[DFT-r2SCAN] V2O2Se [I41md], at 4.5 GPa: density of electronic states g(E) within roughly 0.2 eV on either side of the Fermi level = 0.611 states/eV per atom, spin polarisation near the Fermi level = 66.24 %, maximum spin magnetic moment on a single atom = 1.567 μB
[DFT (LDA)] GaAl2 [P-3m1]: density of electronic states g(E) within roughly 0.2 eV on either side of the Fermi level = 0.386 states/eV per atom, average electron speed at the Fermi level = 13.62 10⁵ m/s
[SCAN] RuCo [C2/m]: density of electronic states g(E) within roughly 0.2 eV on either side of the Fermi level = 1.039 states/eV per atom, average electron speed at the Fermi level = 3.141 10⁵ m/s, spin polarisation near the Fermi level = -8.79 %, maximum spin magnetic moment on a single atom = 1.656 μB
[RPBE] TiRuNbN3 [P3m1]: density of electronic states g(E) within roughly 0.2 eV on either side of the Fermi level = 0.352 states/eV per atom